B1 magnesium oxide, gold replacing magnesium, net spin moment: 2 μB for charge +1, 1 μB for charge 0 by HISS (remark: the spin is unsure; the carrier changes its orbital on the way; such barriers missed their lab check, and real ones can be far lower) => non-radiative electron-capture barrier by Marcus theory, starting from charge state +1 2.08 eV, classical h⁺ capture barrier (CCD curve crossing, q_initial = 0) 0.55 eV, Marcus barrier for valence-band hole capture by the 0 charge state 0.40 eV
germanium-I, carbon–vacancy pair, at the measured lattice, charge -2, spin 1, about Cs symmetry, nucleus: Ge with 4 Ge at 2.46 to 2.51 Å, 4.92 Å from the atom with the most spin, mean of 2 alike by PBEsol on HSE06 geometries (remark: the isotropic part lacks core polarization) => isotropic component of the germanium-73 hyperfine tensor -3.46 MHz, anisotropic ⁷³Ge hyperfine coupling constant b (A∥ = a + 2b) -0.51 MHz
α-cristobalite SiO2(101) slab with single (Q3) silanols at a coverage of 4.9 nm⁻², surface O atom (bonded to Si, and to Fe of the adsorbate; 0.3 Å below the adsorbate-free surface's top heavy atom) beside the adsorbed product of the step O-H* + Fe(iPr-amd)2 → O-Fe(iPr-amd)* + HiPr-amd (iPr-amd = N,N'-diisopropylacetamidinato), 0.61 nm⁻² coverage by r2SCAN+rVV10 (remark: the product may have lower forms) => oxygen–silicon bond length 1.58 Å, distance from surface O to the bonded Fe atom of the adsorbate 1.85 Å
a single Bi adatom on Fe(100) by RPBE (remark: the same calculation in r2SCAN+rVV10 missed its lab check on metal adatoms) => E_ads (vs. isolated atom, negative = bound) -3.347 eV